r²SCAN predicts that a Ga atom (bonded to 4 O; 2.69 Å from the defect) at interstitial H (charge -1; as H on metal; nearest metals Ga at 1.8 Å, In at 1.9 Å, Ga at 2.7 Å, Zn at 3.0 Å and In at 3.1 Å) in amorphous InGaZnO4 (remark: such values missed their lab check; a learned potential made the glass; usually not the lowest form at this charge; the sign means little, as η is near 1) has a ⁷¹Ga C_Q of 19.0 MHz and a quadrupolar asymmetry parameter ηQ of 0.91.